First-principles data

Compound	Space group	Theory	Result
Sr3Pt8Ga	R3m	DFT (r2SCAN)	mean Sr Bader volume 16.4 Å³; mean Pt Bader volume 20.8 Å³; mean Ga Bader volume 17.3 Å³
monoclinic Cl<sub>4</sub>CsLiZn	P2<sub>1</sub>/m	r2SCAN+rVV10	mean Cs Bader volume 37.3 Å³; mean Li Bader volume 3.8 Å³; mean Zn Bader volume 12.2 Å³; mean Cl Bader volume 32.6 Å³